First-principles data

Calculations on AlOI (Pca21) with DD-r²SCANH with spin-orbit coupling yield a minimum direct energy gap less the fundamental gap with the dielectric-dependent hybrid DD-r²SCANH of 0.00 eV.